Calculated properties

We ran BEEF-vdW on Ag3TaSSe3 in R3m and found that its energy of formation is -0.43 eV per atom. We ran SOGGA on a (10-11) film of Ni2AuIn4 (about 7 Å thick (on the ordered crystal's own axes), with Bi for the outermost In) and found that its density of states within about 0.2 eV of the Fermi level is 0.584 states/eV per atom. When Cu2ZnAl2 in Pmmn is calculated with DFT-PBEsol (remark: without LO-TO splitting), the top optical phonon is 343 cm⁻¹. We ran MS-B86bl on MgY2Cu2 in P4/mbm and found that its density of states within about 0.4 eV of the Fermi level is 0.882 states/eV per atom.